{"formula": "Rh6CoFe", "sg": "#123", "xc": "DFT (r2SCAN)", "E_form [eV/atom]": 0.0}
{"formula": "G-phase Fe16Ta6Si7", "xc": "DFT (r2SCAN)", "total magnetic moment per atom [μB/atom]": 0.0}
{"formula": "SnIn8Mg2", "sg": "#123", "xc": "DFT (r2SCAN)", "plasma energy ħω_p [eV]": 7.06, "Fermi-surface rms average of vF [×10⁵ m/s]": 11.1, "bulk resistivity × electron mean free path [×10⁻¹⁶ Ω m²]": 11.5, "min. plasma freq. [eV]": 6.85, "largest intraband plasma frequency [eV]": 7.16, "ρλ along the most favorable axis [×10⁻¹⁶ Ω m²]": 11.2}
{"formula": "KYbSe2", "sg": "R-3m", "xc": "r2SCAN+rVV10", "unscreened plasma energy of the conduction electrons [eV]": 1.33, "energy of the lowest-lying plasmon [eV]": 12.89, "αs (opaque sample) [%]": 83, "visible light transmission (VLT) through a 10 nm film [%]": 94, "average interband ε₂ between 800 and 2500 nm": 3.1}
{"formula": "GaGeBr5", "sg": "#9", "xc": "r2SCAN+rVV10", "mean Ga Bader volume [Å³]": 13.0, "mean Ge Bader volume [Å³]": 21.1, "mean Br Bader volume [Å³]": 38.3}
{"formula": "CuNiMg4", "sg": "#180", "xc": "DFT (r2SCAN)", "n(Ni 3d) per atom summed over filled states": 9.2, "mean energy of the filled nickel 3d states measured from the Fermi level [eV]": -1.49, "n(Cu 3d) per atom summed over filled states": 9.8, "mean energy of the filled copper 3d states measured from the Fermi level [eV]": -3.34}
{"formula": "tantalum dioxide", "sg": "#141", "xc": "DFT (r2SCAN)", "Re(ε) at 633 nm": 0.76, "imaginary part of the dielectric function at 633 nm": 1.6}
{"formula": "BiAu5Ag6", "sg": "#65", "xc": "DFT (r2SCAN)", "plasma energy ħω_p [eV]": 5.61, "Fermi-surface rms average of vF [×10⁵ m/s]": 8.74, "bulk resistivity × electron mean free path [×10⁻¹⁶ Ω m²]": 14.4, "min. plasma freq. [eV]": 4.96, "largest intraband plasma frequency [eV]": 6.04, "ρλ along the most favorable axis [×10⁻¹⁶ Ω m²]": 12.6}
{"formula": "CdSrKBr5", "sg": "#15", "xc": "r2SCAN+rVV10", "density-of-states mass of conduction electrons [m₀]": 0.44, "Nc at 300 K [cm⁻³]": 7.3e+18, "energy difference between the first and second conduction bands [eV]": 0.76, "mh [m₀]": 3.5, "mdh* [m₀]": 3.2, "effective density of states for holes at T = 300 K [cm⁻³]": 1.4e+20}
{"formula": "MnCuCs2Br6", "sg": "#129", "xc": "r2SCAN+U+rVV10", "E_above_hull [meV/atom]": 21, "mass density [g/cm³]": 4.79}
{"formula": "Cd3CaCs4Br12", "sg": "#229", "xc": "r2SCAN+rVV10 shifted to the HSE06 gap", "long-wavelength refractive index": 1.87, "ion-clamped dielectric constant": 3.49, "index of refraction n for 589 nm light": 1.92, "Abbe coefficient": 21, "photon energy hν at the 1 per micron onset of direct absorption [eV]": 3.35, "computed E_onset − Eg [eV]": 0.43}
{"formula": "C12H16CuN2O8", "sg": "P-1", "xc": "r2SCAN+rVV10", "V/N [A^3/atom]": 9}
{"formula": "La5Ge2Sb", "sg": "I4/mcm", "xc": "DFT (r2SCAN)", "B0 [GPa]": 48}
{"formula": "(NH4)2CO3·H2O", "sg": "Pnma", "xc": "r2SCAN+rVV10", "energy separation between the two highest valence bands [eV]": 0.00}
{"formula": "Zr4SbAsP2", "sg": "#187", "xc": "DFT (r2SCAN)", "n(As 4s) per atom summed over filled states": 1.6, "mean energy of the filled arsenic 4s states measured from the Fermi level [eV]": -11.20, "n(As 4p) per atom summed over filled states": 3.8, "mean energy of the filled arsenic 4p states measured from the Fermi level [eV]": -3.20, "n(P 3p) per atom summed over filled states": 3.7, "mean energy of the filled phosphorus 3p states measured from the Fermi level [eV]": -4.15}
{"formula": "Sr2ScNpS6", "sg": "P21/c", "xc": "DFT (r2SCAN)", "E_above_hull [meV/atom]": 68, "cohesion energy [eV/atom]": 5.03, "mass density [g/cm³]": 4.41, "formation energy per atom including spin-orbit coupling [eV/atom]": -2.069}